DFT results

Calculations on interstitial hafnium in Si (charge +1, spin 3/2, about Td symmetry, nucleus: Si with 4 Si at 2.34 to 2.46 Å and 1 Hf at 2.80 Å, 2.8 Å from the atom with the most spin, mean of 6 alike) with HSE06 (remark: the isotropic part lacks core polarization) yield a ²⁹Si Fermi contact term of -0.17 MHz and an anisotropic ²⁹Si hyperfine constant b (A∥ = a + 2b) of -4.05 MHz.
With DD-PBE0 on HSE06 geometries, we obtain for the gallium-carbon pair (Ga_Si–C_O) in low quartz (SiO₂) (charge 0, spin 1/2, about C1 symmetry, nucleus: Si with 4 O at 1.61 to 1.64 Å, 2.91 Å from the atom with the most spin) (remark: the isotropic part lacks core polarization) a ²⁹Si Fermi contact term of -13.7 MHz and an anisotropic ²⁹Si hyperfine constant b (A∥ = a + 2b) of -2.20 MHz.
With DD-PBE0 on HSE06 geometries, we obtain for manganese on the silicon site in β-Si₃N₄ (charge -2, spin 5/2, about Cs symmetry, nucleus: Si with 4 N at 1.65 to 1.76 Å, 3.04 Å from the atom with the most spin, mean of 2 alike) (remark: the isotropic part lacks core polarization) a ²⁹Si Fermi contact term of -4.52 MHz and an anisotropic ²⁹Si hyperfine constant b (A∥ = a + 2b) of -0.54 MHz.
With DD-PBE0 on HSE06 geometries, we obtain for the vacancy-oxygen pair (v_Si–O_C) in 3C-SiC (3C polytype, charge +1, spin 3/2, about C3v symmetry, nucleus: Si with 4 C at 1.88 to 1.89 Å, 4.6 Å from the atom with the most spin, mean of 3 alike) (remark: a state with opposed spins is lower; not HSE06's ground state; the isotropic part lacks core polarization) a ²⁹Si Fermi contact term of -2.05 MHz and an anisotropic ²⁹Si hyperfine constant b (A∥ = a + 2b) of -0.48 MHz.
Calculations on O on N's site next to a vacancy of N in Si2N2O (Cmc21) (charge -1, spin 1/2, about C1 symmetry, nucleus: Si with 1 O at 1.64 Å and 3 N at 1.69 to 1.75 Å, 3.31 Å from the atom with the most spin) with HSE06 (remark: the isotropic part lacks core polarization) yield a ²⁹Si Fermi contact term of -59.7 MHz and an anisotropic ²⁹Si hyperfine constant b (A∥ = a + 2b) of -3.33 MHz.
With PBEsol on HSE06 geometries, we obtain for the vacancy-phosphorus pair (v_Si–P_Ge) in zinc blende SiGe (an ordered alloy, charge 0, spin 1/2, about Cs symmetry, nucleus: Si with 4 Ge at 2.40 to 2.41 Å, 6.1 Å from the atom with the most spin, mean of 2 alike) (remark: the isotropic part lacks core polarization) a ²⁹Si Fermi contact term of -12.7 MHz and an anisotropic ²⁹Si hyperfine constant b (A∥ = a + 2b) of -2.25 MHz.